compound  space group  system  functional  remark  ionization energy [eV]
Cd3Mg2Se2Te3  Imm2  (100) face, film thickness 8.9 Å  SCAN+rVV10  doubtful: the cells may differ in a second way, such as a distortion that only some of them made, so their differences needn't come from the stated change  5.70
ZnSrCl4  I4_1/a  (001) face, film thickness 7.1 Å  PBEsol  -  7.57
LiGaSi2O6  C2/c  (001) surface, 5.0 Å film  r²SCAN+D4  -  6.55
Na2TiO3  -  (001) film, about 8 Å thick  HSE06  -  6.05
Mg2ZnS2Se  Cmc21  (100) surface, 17.9 Å film  r2SCAN  -  6.19
AlCl3  R-3  sheet, 4 layers  r²SCAN+rVV10  -  8.25
RaO  Fm-3m  (110) surface, 10.0 Å film  r2SCAN  -  2.43
CdGeO3  C2/c  (001) surface, 10.5 Å film  r²SCAN+D3(BJ)  -  6.78
Ga3InSe3S  Pm  ultrathin sheet, 2-layer-thick film  rVV10  doubtful  5.56
Ga3PAs2  C222_1  (110) face, film thickness 10.6 Å  r2SCAN  -  5.13
strontium nitride fluoride  -  (001)-oriented film, t ≈ 13 Å, outermost F atoms replaced with Br  HSE06  -  4.29
Cu2LiKCl4  I222  (100) face, film thickness 12.7 Å  PBEsol  -  5.61
GaZnAgTe3  Cm  (010) face, film thickness 4.3 Å  HSE12  -  5.86
ReRb2I6  Fm-3m  (111) face, film thickness 19.4 Å  r2SCAN  not the ground state  5.72
NaCl-type barium polonide  -  (110) face, film thickness 10.0 Å  r2SCAN  -  4.09
SrHN  I4mm  (110) face, film thickness 10.6 Å  r2SCAN  -  2.37